Calculated properties

r²SCAN+rVV10 on rev-vdW-DF2 geometries predicts that an ordered monolayer of the phosphonic acid C8H19O3P (R-PO(OH)2 → RPO3* + H2, R = octyl) on bare Co(0001) (4.76 molecules per nm², 1 per cell) (remark: not checked against measurements; uncertain by about 0.2 μB) has a change in the ferromagnetic slab's spin moment on coating of 0.8 μB per molecule.